First-principles data

| Compound | Space group | System | Theory | Remark | Result |
|---|---|---|---|---|---|
| Cu5Zn2Al | - | film, in (100) orientation,, approximately 7 Å in thickness, {110}-oriented in the parent tetragonal frame, indium in place of the outermost aluminum | GGA-PBEsol | - | WF 4.48 eV |
| Zr3Pt2AuAl3 | P31m, no. 157 | - | DFT-LDA | - | density of states N(E) averaged over approximately EF ± 0.4 eV 0.547 states/eV per atom |
| Nb3Mn7FeIn | P3m1, no. 156 | substitutional Sc on the Nb site (ScNb) (next to 3 In, 12 Mn and 1 Nb), on 1 of 9 sublattice sites | r2SCAN meta-GGA | - | a 4.752 Å; lattice parameter c 7.958 Å; average nearest-neighbor distance at the 16-coordinate dopant site 2.859 Å; lattice volume change on a per-atom basis 0.440 % |
| Fe2Pd8Ag | C2/m, no. 12 | - | HSE06 hybrid DFT | doubtful: it includes the strain energy of another functional's geometry | E_form -0.26 eV per atom |
| LaIr2Al3 | P6/mmm, no. 191 | substitutional Sr on the La site (SrLa), on 1 of 6 sublattice sites | r2SCAN meta-GGA | - | density of states N(E) averaged over approximately EF ± 0.4 eV 0.530 states/eV per atom |
| YRhGe | Pnma, no. 62 | - | MVS | - | density of states N(E) averaged over approximately EF ± 0.4 eV 0.508 states/eV per atom |
| trigonal Ti2C | R-3m, no. 166 | - | HSE06 hybrid DFT | - | density of states N(E) averaged over approximately EF ± 0.4 eV 0.488 states/eV per atom |
| wolframite-type MgWO4 | P2/c | Co substituting for W, 12.5% Co | r2SCAN+rVV10 | - | net magnetic moment of the simulation cell (spin only) 3 μ_B; highest spin moment of any atom 1.413 μ_B |
| Ba2Cu3O5 | Cmmm, no. 65 | - | GGA-PBEsol | without LO-TO splitting | highest phonon wavenumber at q = 0 (without LO–TO splitting) 567 cm-1 |
| Ba5InAl5 | P-6m2 | - | r2SCAN meta-GGA | - | density of states N(E) averaged over approximately EF ± 0.4 eV 0.619 states/eV per atom |
| CaNbIr2Al | F222, no. 22 | - | GGA-PBEsol | - | computed energy gap 0.00 eV |
| Cd4S3Se | R3m, no. 160 | - | GGA-PBEsol | - | computed largest gap near EF 0.621 eV; computed ε(lowest unoccupied) − ε(highest occupied) 0.621 eV |
| In3Ga5Se6S2 | P3m1, no. 156 | neutral antisite S on the Se sublattice (SSe) (site 1 of 6), 48-atom cell, chemical potentials of the pure elements | HSE06+D3(BJ) | doubtful: it includes the strain energy of another functional's geometry | formation energy E_f -0.31 eV |
| HgZnSe2 | I-42d | - | MACE-MPA-0 (machine-learned potential) | - | incompressibility 47 GPa |
| FeCoNi3(001) surface | Cmcm, no. 63 | 13.9 Å thick film | EAM (force field) | - | E_surf 1.85 J/m² |
| Ba2Pt8As | Cm | La substituting for Ba, 1 in 6 | PET-MAD-S 1.6 (machine-learned potential) | - | substitution energy -1.65 eV |
| NiCN2 | Cmcm, no. 63 | neutral antisite C on the N sublattice (CN), 32 atoms per supercell | B3LYP | doubtful | computed largest gap near EF 1.258 eV; computed ε(lowest unoccupied) − ε(highest occupied) 0.000 eV; net magnetic moment of the simulation cell (spin only) 1 μ_B |
| Mg4In3Ga2 | - | film, in (110) orientation,, thickness t ≈ 8 Å (ordered-cell indices) | HSE06 hybrid DFT | - | computed energy gap 0.00 eV |
| Cs2MoOBr5 | I4mm | (100) surface, 11.2 Å film | HSE06 hybrid DFT | - | net spin moment 0.11 μB/atom |
| Ta5B2P | Fmmm, no. 69 | neutral Ta vacancy (VTa) (9-fold site), 32 atoms per supercell | TM | - | density of states N(E) averaged over approximately EF ± 0.4 eV 0.319 states/eV per atom |
| BaSrAg8Zn2 | P-6m2, no. 187 | - | GGA-PBEsol | - | transverse acoustic velocity vT in polycrystalline form 1.772 km/s; Debye temperature ΘD from the average sound velocity 215.3 K |
| BaMgAu(10-10) surface | P-62m, no. 189 | 7.0 Å thick film | HSE06 hybrid DFT | - | WF 2.32 eV |
| CaPd4Ge2(001) surface | P42/mnm, no. 136 | 9.6 Å thick film | r2SCAN meta-GGA | - | average nearest-neighbor distance 2.563 Å; distance between the top and bottom atomic planes of the slab 7.774 Å; minimum nearest-neighbour distance 2.446 Å |
| MgTaIrZn | F-43m, no. 216 | substitutional Cu on the Ir site (CuIr), on 1 of 8 sublattice sites | GGA-PBEsol | - | substitution energy 2.05 eV |